crystal & system & method & remark & electron-impact TICS at 50 eV [Å²] & electron-impact TICS at 70 eV [Å²] & electron-impact TICS at 100 eV [Å²] & electron-impact TICS at 200 eV [Å²] & electron-impact TICS at 500 eV [Å²] & electron-impact TICS at 1000 eV [Å²] \\
\hline
gaseous In(NMe3) & name: (trimethylamine)indium & binary-encounter-Bethe (BEB) theory on Hartree-Fock orbitals with an ωB97M-V threshold & not checked against measurements & 15.3 & 15.8 & 15.1 & 11.9 & 7.05 & 4.31 \\